Calculated properties

compound & symmetry & measured & functional & result \\
\hline
LiMn2O4 & C2/m & - & r²SCAN+U & maximum local moment m$_{max}$ 4.06 Bohr magnetons; volume magnetization μ$_{0M}$ 1.24 T; energy gain of the FM state over the most stable alternative spin configuration 9 meV per magnetic atom \\
rhombohedral FeMo(SO$_{4}$)$_{3}$ & No. 146 & - & r²SCAN & maximum local moment m$_{max}$ 3.91 Bohr magnetons; volume magnetization μ$_{0M}$ 0.10 T; energy gain of the FM state over the most stable alternative spin configuration -82 meV per magnetic atom \\
orthorhombic CsCrBr$_{3}$ & No. 63 & - & r²SCAN+rVV10 & maximum local moment m$_{max}$ 3.49 Bohr magnetons; volume magnetization μ$_{0M}$ 0.00 T \\
half-Heusler VCoSb & - & saturation moment per atom = 0.06 μB (C1b, annealed at 850 C, weak itinerant ferromagnet, static magnetization) & r²SCAN & maximum local moment m$_{max}$ 1.56 Bohr magnetons; volume magnetization μ$_{0M}$ 0.24 T; magnitude of the spin polarisation P at the Fermi energy 100 % \\